Simulation summary

GGA-PBEsol predicts that the Ca-Mg-Ni-In compound CaMgNi2In4 (Amm2, no. 38) has a lowest q = 0 optical phonon frequency ν_opt (minus sign if imaginary) of 70.78 cm-1.

MACE-MPA-0 (machine-learned potential) predicts that the Co-Pt-Ni compound Co3Pt4Ni (I4/mmm, no. 139) has a lowest q = 0 optical phonon frequency ν_opt (minus sign if imaginary) of 79.85 cm-1.

GGA-PBEsol gives PtNi2Cu3 (Cm) a lowest q = 0 optical phonon frequency ν_opt (minus sign if imaginary) of 105.6 cm-1.

GGA-PBEsol gives LaRu2AlO6 (lanthanum ruthenium aluminum oxide) (Pmn21, no. 31) a lowest q = 0 optical phonon frequency ν_opt (minus sign if imaginary) of 100.8 cm-1.

rVV10 predicts that LaTlI (lanthanum thallium iodide) (P-3m1, no. 164) has a lowest q = 0 optical phonon frequency ν_opt (minus sign if imaginary) of 50.03 cm-1.

GGA-PBEsol predicts that the Ba-Sr-Zn-Al compound BaSrZnAl (R3m, no. 160) has a lowest q = 0 optical phonon frequency ν_opt (minus sign if imaginary) of 54.72 cm-1.

GGA-PBEsol predicts that GaAl4N5 (gallium aluminum nitride) (I-4, no. 82) has a lowest q = 0 optical phonon frequency ν_opt (minus sign if imaginary) of 245.7 cm-1.

DFT-LDA predicts that SrCa2Te3 (Immm) has a lowest q = 0 optical phonon frequency ν_opt (minus sign if imaginary) of 65.41 cm-1.

GGA-PBEsol gives VWGeSi3 (P4mm, no. 99) a lowest q = 0 optical phonon frequency ν_opt (minus sign if imaginary) of 177.3 cm-1.

rVV10 predicts that Ga3SeS2 (Cm) has a lowest q = 0 optical phonon frequency ν_opt (minus sign if imaginary) of 60.02 cm-1.

PET-OMAD-S (machine-learned potential) gives In2Ga2AlAs5 (indium gallium aluminum arsenide) (I-4m2, no. 119) a lowest q = 0 optical phonon frequency ν_opt (minus sign if imaginary) of 43.78 cm-1.

PET-OMat-S (machine-learned potential) gives YScAl2N4 (yttrium scandium aluminum nitride) (R3m, no. 160) a lowest q = 0 optical phonon frequency ν_opt (minus sign if imaginary) of 125.9 cm-1.

GGA-PBEsol gives ScNi3Ga2 (P63/mmc) a lowest q = 0 optical phonon frequency ν_opt (minus sign if imaginary) of 76.70 cm-1.

GGA-PBEsol predicts that Cd2Hg3STe4 (Cm, no. 8) has a lowest q = 0 optical phonon frequency ν_opt (minus sign if imaginary) of 19.70 cm-1.

MACE-MPA-0 (machine-learned potential) predicts that Au5CuSn6 (P-31m) has a lowest q = 0 optical phonon frequency ν_opt (minus sign if imaginary) of 36.15 cm-1.

GGA-PBEsol gives the Co-Cu-Al compound Co2CuAl2 (I4/mmm, no. 139) a lowest q = 0 optical phonon frequency ν_opt (minus sign if imaginary) of 136.0 cm-1.